Crystal & Symmetry & System & Method & Result \\
\hline
β-K2SO4-type thallous selenate & - & - & r2SCAN & magnetic moment per atom 0.00 μB/atom \\
Cu2Al2Te3Se & C2, #5 & - & HSE06 & magnetic moment per atom 0.00 μB/atom \\
ErAsTe & Pnma, #62 & - & r2SCAN+rVV10 & B0 75 GPa \\
Nb2Te(001) surface & P4/nmm, #129 & - & r2SCAN+rVV10 & work function 3.92 eV \\
CaPtCu & Imma, #74 & - & r2SCAN+rVV10 & magnetic moment per atom 0.00 μB/atom \\
FeAl & P4/mmm & (110) surface & the study of adsorption in BEEF-vdW (on RPBE's structures) & standard deviation of the oxygen adsorption energy over the BEEF-vdW ensemble 0.37 eV; standard deviation of the nitrogen adsorption energy over the BEEF-vdW ensemble 0.33 eV; Bayesian error estimate (BEEF-vdW) for the difference in nitrogen and oxygen adsorption energies 0.38 eV \\
Bi7Al8Mo(BO3)16 & C2 & - & r2SCAN & formation enthalpy -2.45 eV per atom \\
TiTa3B4 & Pmm2 & (001) surface & PET-MAD & MLIP molecular adsorption energy of H2O (MLIP-relaxed structures) -0.95 eV \\
Mg5CdS6(10-1) surface & C2/m, #12 & - & r2SCAN+rVV10 & surface energy σ 0.60 J/m² \\
Ag2CdSiTeSe3 & Cm & interstitial H & the study of a defect (r2SCAN+rVV10, against HSE06's band edges) & defect formation enthalpy at mid-gap EF under the growth conditions most favourable to the defect 1.57 eV \\
YAsS & Pnma, #62 & - & r2SCAN+rVV10 & magnetic moment per atom 0.00 μB/atom \\
AgCuHgSiSe4 & I-4, #82 & - & HSEsol & formation enthalpy -0.39 eV per atom \\
Cu13Ge2(001) surface & P-1, #2 & slab: large & r2SCAN & Ead of F using r²SCAN -0.58 eV \\
TlAuTe3 & P21/m, #11 & - & r2SCAN+rVV10 & mass density 8.19 g/cm^3; energy relative to competing phases 39 meV atom⁻¹; energy of cohesion 2.82 eV per atom \\
ZrPtGa & P-62c, #190 & - & r2SCAN & formation enthalpy -1.08 eV per atom \\
calcium tellurite (CaTeO3) & P21, #4 & - & r2SCAN & B0 29 GPa \\